formula  space group  case  theory  remark  result
GaP  -  phosphorus vacancies, charge +1, no free-carrier scattering, 1e20 defects/cm³  HSE06 (partly with r²SCAN force constants) + T-matrix and Boltzmann transport  the same calculation in r2SCAN missed its lab check on dopants that give free carriers; the defect's scattering is probably a little low; a lower structure may have been missed; this charge state may not be the stable one; rough, as an atom is too loosely held to be harmonic  mean defect-induced phonon scattering rate at 0.5 THz 0.14 ns⁻¹; mean defect-induced phonon scattering rate at 1 THz 11 ns⁻¹; mean defect-induced phonon scattering rate at 1.5 THz 120 ns⁻¹; mean defect-induced phonon scattering rate at 2 THz 74 ns⁻¹; mean defect-induced phonon scattering rate at 3 THz 66 ns⁻¹
SiOCH model surface of methylated a-SiO2 (2.8 Si-CH3/nm², 1.4 OH/nm²)  -  reaction [C2H3O2]* + Ru(chd)(CO)3 → [C2H3O2]Ru(chd)(CO)2* + CO (Ru(chd)(CO)3 = tricarbonyl(1,3-cyclohexadiene)ruthenium) at a full inhibitor layer of acetic acid (bound by AcOH + OH* → C2H3O2* + H2O; 0.7 per nm²), 1.45 nm² cell, gas at 10 Pa  transition-state theory on r²SCAN+rVV10  not checked against measurements; an unconfirmed saddle; one patch of a glass that a learned potential made; the slab may have a lower form; with estimated vibrations  log10 of the site-normalised net rate (s⁻¹) at 150 °C, parallel reactions not considered -17.5; log10 of the site-normalised net rate (s⁻¹) at 250 °C, parallel reactions not considered -14.2; log10 of the site-normalised net rate (s⁻¹) at 350 °C, parallel reactions not considered -12.0
monoclinic HfO2  P21/c  Mg on Hf's site, net spin 1 μB at charge -1 and 0 μB at charge -2  DD-r²SCAN  one charge is never the lowest (negative U)  (-/2-) thermodynamic transition level above the valence band edge 1.56 eV; (-/2-) thermodynamic transition level below the conduction band edge 5.02 eV
ligand-exchange pathway from TiCl4 + Si2H6 to TiHCl3 + SiH3SiH2Cl in the gas phase  -  -  transition-state theory with Eckart tunneling on PW6B95-D3(BJ)//ωB97X-D3(BJ)  not checked against measurements  log10(k∞/cm³ molecule⁻¹ s⁻¹) at 100 °C -29.1; log10(k∞/cm³ molecule⁻¹ s⁻¹) at 200 °C -25.8; log10(k∞/cm³ molecule⁻¹ s⁻¹) at 300 °C -23.6; log10(k∞/cm³ molecule⁻¹ s⁻¹) at 400 °C -22.1
an isolated pair of neutral Si and V atoms  -  lowest electronic state found, positive if the V end is positive  scalar-relativistic r²SCAN  -  dipole moment μ at an interatomic distance of 1.6 Å 1.50 D; dipole moment μ at an interatomic distance of 1.8 Å 2.31 D; dipole moment μ at an interatomic distance of 2 Å 2.90 D
antipolar o-Hf0.5Zr0.5O2 (100) film (Pbca, freestanding, 6 cation layers thick)  -  indexed on a 10.0 × 5.2 × 5.1 Å cell, Hf and Zr in alternate planes, with 1 × (O replaced by 2 F) on each face per 27 Å² cell  HSE06 on r²SCAN+rVV10 geometries  not checked against measurements; the k-mesh can miss a band edge  electron affinity measured from the bulk EC to the mean of the two surface vacuum levels 4.24 eV
pseudomorphic Mo/c-TaN(100) with a clean substrate surface  -  -  r²SCAN+rVV10  this method missed its lab check on wetting; depends on the slab's thickness, as the crystal is unstable; includes a change of the substrate itself; a soft, vacancy-free slab, unlike the real crystal; the slab's layers can slide, which moves energies by 0.2 eV  per-atom energy of added monolayer 2 with the unstrained bulk metal as zero -0.56 eV
amorphous InGaZnO4 (a-InGaZnO4)  -  Zn atom (bonded to 4 O; 3.33 Å from the defect) at interstitial H (charge -1; as H on metal; nearest metals Zn at 1.7 Å, Zn at 1.7 Å, In at 2.6 Å, Ga at 3.3 Å and Zn at 3.3 Å)  r2SCAN meta-GGA  not checked against measurements; a learned potential made the glass; usually not the lowest form at this charge; without the cell's charged background, about 0.2 eV higher per unit of positive charge; with the core hole its sign may differ  initial-state ΔBE(Zn 1s) vs. the Zn mean in the defect-free film -0.41 eV; defect-induced initial-state shift in the Zn 1s binding energy of the same atom 0.12 eV